Ca2In17 (R-3m) | r2SCAN | energy above hull: 50 meV/atom
TiMnB3 (Cmcm) | r2SCAN+SOC | orbital moments (spins along c, Mn): 0.015 μB | orbital moments (spins along a, Mn): 0.017 μB
LaFeAl3 (Pm-3m) | r2SCAN+SOC | orbital moments (spins along c, Fe): 0.027 μB | orbital moments (spins along a, Fe): 0.027 μB
Mo2B on top of InAlAs2(001) | r2SCAN with HSE06 band edges (remark: this method failed its lab check) | electron barrier: 0.77 eV | hole barrier: 0.59 eV
La5PtAu2 (Pbam) | r2SCAN | field gradient Vzz (Pt): 31.3 ×10²¹ V/m² | field gradient's asymmetry (Pt): 0.27 | field gradient Vzz (Au): 12.6 ×10²¹ V/m² | field gradient's asymmetry (Au): 0.52 | quadrupole coupling size (Au): 167 MHz | highest NQR line (Au): 87.1 MHz
Hf2V3Pt (R-3m) | r2SCAN | lowest plasmon: 17.98 eV
cubic Cs2AgBiCl6, at the r2SCAN+rVV10 geometry | G0W0 and the Bethe-Salpeter equation, for the lowest exciton, which may be dark or indirect (remark: estimated for the indirect exciton, with the direct one at 4.06 eV) | calculated optical gap: 3.04 eV; vs experiment: band gap = 2.77 eV (double perovskite)
Ba6Pd2Ge (Fmmm) | r2SCAN+rVV10 | resistivity times mean free path along worst axis: 197 ×10⁻¹⁶ Ω m²